Simulation summary

MgZn2O3 in Cmc21, Cmc21 order with 44% unlike pairs
functional: DFT-PBE
volume: 12.3 Å³/atom